{"formula": "F-loss channel forming Si(SiH3)F2⁻ in DEA to gaseous Si(SiH3)F3", "xc": "PBE0-D3(BJ)//ωB97X-D3(BJ)", "remark": "not checked against measurements", "thermodynamic threshold (T = 0 K) [eV]": 4.70}
{"formula": "the gas-phase dissociative electron attachment e⁻ + VO(OMe)3 → V(OMe)3 + O⁻", "xc": "PBE0-D3(BJ)//ωB97X-D3(BJ)", "remark": "not checked against measurements", "thermodynamic threshold (T = 0 K) [eV]": 4.53}
{"formula": "Rh(acac)3 adsorbed on Rh(111) precovered with 5.1 H per nm²", "case": "1.57 nm² cell, acac: acetylacetonate", "xc": "optB88-vdW//rev-vdW-DF2", "remark": "the same calculation in rev-vdW-DF2 missed its lab check on clean surfaces", "adsorbate binding energy (negative = attractive) [eV]": -2.42, "E_ads − E_ads(clean surface), positive if weaker [eV]": 0.10}
{"formula": "CH3CCHC(ads) on NiSi(111) with Ni/Si termination", "xc": "optB88-vdW//rev-vdW-DF2", "remark": "the same calculation in rev-vdW-DF2 missed its lab check", "ΔE_f [CH4(g)/H2(g) reference] [eV]": 3.76}
{"formula": "gaseous HfCl3(NiPr2)", "case": "name: trichloro(diisopropylamido)hafnium", "xc": "ωB97M-V//ωB97X-D3(BJ)", "weight of Hf-centered 5d orbitals in the relaxed anion's excess-electron orbital [%]": 64, "weight of Hf-centered 6s orbitals in the relaxed anion's excess-electron orbital [%]": 18, "weight of Cl-centered 3p orbitals in the relaxed anion's excess-electron orbital [%]": 8, "proportion of the additional electron's orbital in the relaxed negative ion not described by the free atoms' occupied shells [%]": 8, "rms radius of the anion orbital holding the extra electron after geometry relaxation [Å]": 1.8}
{"formula": "hydroxylated anatase TiO2(001), with 4.7 terminal OH per nm²", "case": "surface Ti atom (bonded to 6 O; 1.5 Å below the adsorbate-free surface's top heavy atom) beside the adsorbed product of the step O-TiCl3* + H2O → O-TiCl2(OH)* + HCl (earlier: TiCl4 binds at O-H and loses Cl as HCl), coverage 0.78 per nm²", "xc": "r2SCAN ΔSCF on r2SCAN+rVV10 geometries", "remark": "its lab check passed, but had no case like this; the real surface's full reconstruction is left out; the product may have lower forms; less sure for a transition metal in a compound", "titanium 2p3/2 core-electron binding energy shift (ΔCEBE) from the same level in the substrate [eV]": 0.11, "initial-state contribution to the substrate-referenced titanium 2p3/2 binding-energy shift [eV]": 0.00, "screening component of the substrate-referenced titanium 2p3/2 binding-energy shift [eV]": 0.11}
{"formula": "amorphous HfO2 with 6.7 OH per nm²", "case": "C atom (bonded to 3 H and C) of intact adsorbed BuSH, coverage 0.84 per nm²", "xc": "r2SCAN ΔSCF on r2SCAN+rVV10 geometries", "remark": "not checked against measurements; one small patch, and a learned potential made the glass", "core-level C 1s binding-energy shift (relative to C bonded to 3 H and C in gaseous BuSH) [eV]": -0.99, "initial-state part of the C 1s shift (relative to C bonded to 3 H and C in gaseous BuSH) [eV]": -0.05, "final-state (screening) part of the C 1s shift (relative to C bonded to 3 H and C in gaseous BuSH) [eV]": -0.94}
{"formula": "isolated Mn adatom on the bare AlN(10-10) surface", "xc": "transition-state theory on r2SCAN+rVV10", "remark": "this method missed its lab check on barriers", "per-path rate constant for hopping in the lowest-barrier direction at 25 °C [s⁻¹]": 3.4e+06, "per-path rate constant for hopping in the lowest-barrier direction at 100 °C [s⁻¹]": 5.1e+07, "per-path rate constant for hopping in the lowest-barrier direction at 250 °C [s⁻¹]": 1.1e+09, "per-path rate constant for hopping in the lowest-barrier direction at 400 °C [s⁻¹]": 6.4e+09}
{"formula": "gaseous SbHMe2", "case": "name: hydridodimethylantimony", "xc": "ωB97M-V without VV10//ωB97X-D3(BJ)", "remark": "not checked against measurements", "static electronic polarizability (α_xx + α_yy + α_zz)/3 [Å^3]": 10.7}
{"formula": "SiCl2F2(ads) on Si-terminated WSi2(112), tetragonal phase", "xc": "rev-vdW-DF2", "remark": "this method missed its lab check on binding energies", "G_ads (harmonic), 10 Pa, 200 °C [eV]": 0.87, "G_ads (harmonic), 10 Pa, 300 °C [eV]": 1.11, "G_ads (harmonic), 10 Pa, 400 °C [eV]": 1.34}
{"formula": "PdPb2", "sg": "I4/mcm", "case": "at the r2SCAN equilibrium geometry", "xc": "r2SCAN+SOC + Boltzmann transport with a constant mean free path", "remark": "the same calculation in r2SCAN missed its lab check; a component's sign depends on the scattering that is assumed", "low-field Hall coefficient R_0 for H ∥ a at T = 295 K [×10⁻¹⁰ m³/C]": -0.118, "low-field ordinary R_H (295 K, H ∥ c) [×10⁻¹⁰ m³/C]": -1.68, "295 K ordinary Hall coeff. (low field, avg. over directions, − for electrons, + for holes) [×10⁻¹⁰ m³/C]": -0.640}
{"formula": "α-Al2O3", "sg": "R-3c", "case": "La on Al's site, neutral, La relaxed off the site, 1e20 defects/cm³, averaged over directions", "xc": "HSE06 (partly with r2SCAN force constants) + T-matrix and Boltzmann transport", "remark": "the same calculation in r2SCAN missed its lab check; may not be converged in the phonon mesh", "k_L (T = 300 K, boundary scattering length 20 nm) [W/m·K]": 10.0, "k_L (T = 300 K, boundary scattering length 100 nm) [W/m·K]": 14.9, "k_L (T = 300 K, boundary scattering length 1000 nm) [W/m·K]": 20.7}